Calculated properties

Formula & Symmetry & System & Theory & Calculated band gap [eV] \\
\hline
Cs3RbK2Bi2 & P3m1 & - & HSEsol & 0.36 \\
ZrSn3Se6Te2 & P3m1 & - & HSE06 & 0.00 \\
Ti6Nb3FeRu2 & Cmmm & uniaxial [100] strain of -3% & HISS & 0.00 \\
La2Rh4IrAs3 & P-4m2 & - & PBEsol & 0.00 \\